fergusonite lutetium orthotantalate (space group C2/c) by r²SCAN+rVV10 -> density 9.92 g cm⁻³, signed distance to the hull of all other phases (positive above) -67 meV per atom, cohesive energy 7.63 eV per atom; vs experiment: LuTaO4 (phase not stated): density = 9.75 g/cm³
SrCuSF (space group Cmme) by r²SCAN -> density 4.61 g cm⁻³, signed distance to the hull of all other phases (positive above) 21 meV per atom, cohesive energy 4.67 eV per atom